Calculated properties

## monoclinic gallium oxide, vacancy-C pair (V_O–C_O), on the O site with 3 Ga neighbours at a mean 1.91 Å and the O site with 4 Ga neighbours at a mean 2.01 Å, net spin 1 μB at charge +1 and 0 μB at charge 0, in a metastable form at charge +1
HSE06 + one-dimensional multiphonon theory results
remark: one charge is never the lowest (negative U); the host also self-traps holes; from an extrapolated curve; such values missed their lab check badly, and real capture can be far faster
direct multiphonon-emission cross section for valence-band hole capture at room temperature, q = 0: 6.3e-19 cm²
direct multiphonon-emission cross section for valence-band hole capture at 150 K, q = 0: 2.4e-19 cm²
direct multiphonon-emission cross section for valence-band hole capture at 450 K, q = 0: 2.1e-18 cm²
hole trapping coefficient at room temperature via direct multiphonon emission, trap charge state 0 prior to capture: 3.8e-12 cm³/s
local Arrhenius activation energy of the cross-section for capturing a hole at charge 0, near 300 K: 0.06 eV

## 4H-silicon carbide (P63mc, No. 186), C-Sc pair (C_i–Sc_Si), on the quasi-cubic site of Si, net spin 1 μB at charge 0 and 0 μB at charge -1, in a metastable form at charge -1
r2SCAN + one-dimensional multiphonon theory with HSE06 coupling results
remark: from an extrapolated curve; other routes probably dominate; such values missed their lab check badly, and real capture can be far faster
direct multiphonon-emission cross section for valence-band hole capture at room temperature, q = -1: 1.1e-18 cm²

## cubic indium oxide, Ca on the In site, on the In site with 6 O neighbours at a mean 2.18 Å, net spin 1 μB at charge 0 and 0 μB at charge -1
HISS + one-dimensional multiphonon theory with HSE06 coupling results
remark: the same atoms are lower as another defect; such values missed their lab check badly, and real capture can be far faster
electron capture cross section by direct multiphonon emission at room temperature for the defect in charge state 0: 3e-18 cm²

## monoclinic ZrO2 (P21/c), interstitial N, net spin 1 μB at charge -2 and 0 μB at charge -3
HISS + one-dimensional multiphonon theory with HSE06 coupling results
remark: one charge is never the lowest (negative U); the carrier changes its orbital on the way; the host also self-traps holes; from an extrapolated curve; other routes probably dominate; such values missed their lab check badly, and real capture can be far faster
direct multiphonon-emission cross section for valence-band hole capture at room temperature, q = -3: 1.5e-19 cm²

## anatase (titanium dioxide), Al on the Ti site, net spin 1 μB at charge 0 and 0 μB at charge -1
DD-r2SCAN + one-dimensional multiphonon theory with HSE06 coupling results
remark: the same atoms are lower as another defect; other routes probably dominate; such values missed their lab check badly, and real capture can be far faster
electron capture cross section by direct multiphonon emission at room temperature for the defect in charge state 0: 2.7e-21 cm²

## zinc-blende Si0.5Ge0.5, O-vacancy pair (O_i–V_Ge), an ordered alloy, net spin 1 μB at charge -1 and 0 μB at charge -2
HSE06 + one-dimensional multiphonon theory results
remark: the same atoms are lower as another defect; such values missed their lab check badly, and real capture can be far faster
electron capture cross section by direct multiphonon emission at room temperature for the defect in charge state -1: 1.7e-16 cm²
electron capture cross section by direct multiphonon emission at 150 K for the defect in charge state -1: 4.8e-17 cm²
electron capture cross section by direct multiphonon emission at 450 K for the defect in charge state -1: 2.5e-16 cm²
electron capture coefficient Cn at room temperature by direct multiphonon capture, initial charge state -1: 3.4e-09 cm³/s
activation energy of the electron capture cross-section near 300 K, charge state -1: 0.03 eV

## diamond cubic Si (Fd-3m), Zn on Si's site next to interstitial O, net spin 1 μB at charge -1 and 0 μB at charge -2
HISS + one-dimensional multiphonon theory with HSE06 coupling results
remark: the pair isn't bound at some charges; one vibration describes it poorly; such values missed their lab check badly, and real capture can be far faster
electron capture cross section by direct multiphonon emission at room temperature for the defect in charge state -1: 3.4e-16 cm²

## zincite (zinc oxide), vacancy-Na pair (V_O–Na_Zn), net spin 1 μB at charge 0 and 0 μB at charge -1
HISS + one-dimensional multiphonon theory with HSE06 coupling results
remark: one charge is never the lowest (negative U); other routes probably dominate; such values missed their lab check badly, and real capture can be far faster
direct multiphonon-emission cross section for valence-band hole capture at room temperature, q = -1: 5.2e-20 cm²

## alpha-quartz germanium dioxide (P3121, No. 152), H interstitial, net spin 1 μB at charge 0 and 0 μB at charge -1
r2SCAN + one-dimensional multiphonon theory with HSE06 coupling results
remark: one charge is never the lowest (negative U); one vibration describes it poorly; from an extrapolated curve; other routes probably dominate; depends on where the coupling is taken; such values missed their lab check badly, and real capture can be far faster
direct multiphonon-emission cross section for valence-band hole capture at room temperature, q = -1: 3.3e-15 cm²

## wurtzite gallium nitride, H-O pair (H_i–O_N), net spin 1 μB at charge +1 and 0 μB at charge 0, in a metastable form at charge +1
HSE06 + one-dimensional multiphonon theory results
remark: one charge is never the lowest (negative U); the pair isn't bound at some charges; other routes probably dominate; such values missed their lab check badly, and real capture can be far faster
electron capture cross section by direct multiphonon emission at room temperature for the defect in charge state +1: 9.7e-15 cm²
electron capture cross section by direct multiphonon emission at 150 K for the defect in charge state +1: 7.3e-15 cm²
electron capture cross section by direct multiphonon emission at 450 K for the defect in charge state +1: 1.4e-14 cm²
electron capture coefficient Cn at room temperature by direct multiphonon capture, initial charge state +1: 2.5e-07 cm³/s
activation energy of the electron capture cross-section near 300 K, charge state +1: 0.02 eV

## monoclinic hafnium oxide, Zr-La pair (Zr_Hf–La_Hf), net spin 3 μB at charge +2 and 2 μB at charge +1
HSE06 + one-dimensional multiphonon theory results
remark: the host also self-traps holes; from an extrapolated curve; such values missed their lab check badly, and real capture can be far faster
direct multiphonon-emission cross section for valence-band hole capture at room temperature, q = +1: 3.6e-19 cm²
direct multiphonon-emission cross section for valence-band hole capture at 150 K, q = +1: 1.9e-21 cm²
direct multiphonon-emission cross section for valence-band hole capture at 450 K, q = +1: 4e-18 cm²
hole trapping coefficient at room temperature via direct multiphonon emission, trap charge state +1 prior to capture: 2.4e-12 cm³/s
local Arrhenius activation energy of the cross-section for capturing a hole at charge +1, near 300 K: 0.17 eV

## beta-Si3N4 (P63/m), interstitial H next to interstitial H, net spin 1 μB at charge -1 and 0 μB at charge -2, in a metastable form at charge -1
r2SCAN + one-dimensional multiphonon theory with HSE06 coupling results
remark: one charge is never the lowest (negative U); the pair isn't bound at some charges; such values missed their lab check badly, and real capture can be far faster
electron capture cross section by direct multiphonon emission at room temperature for the defect in charge state -1: 1e-20 cm²